First-principles data

DFT-r2SCAN predicts that Cl6CsMoNa in No. 149 (under biaxial strain of +1.2% in the (0001) plane) (remark: without LO-TO splitting) has a maximum zone-center phonon frequency (no LO-TO splitting) of 324 cm^-1.

DFT-PBEsol predicts that eta-AuSn4 in No. 68 (under biaxial strain of +0.8% in the (001) plane) (remark: without LO-TO splitting) has a maximum zone-center phonon frequency (no LO-TO splitting) of 137 cm^-1.

PET-OMAD-S (machine-learned potential) gives GeSiSn in No. 12 (under biaxial strain of -2.4% in the (100) plane, other dimensions fixed) (remark: without LO-TO splitting) a maximum zone-center phonon frequency (no LO-TO splitting) of 470 cm^-1.

DFT-PBEsol gives Cd2Pb2S5Sn in No. 160 (keeping the Mg2Pb2SnS5 lattice) (remark: without LO-TO splitting) a maximum zone-center phonon frequency (no LO-TO splitting) of 260 cm^-1.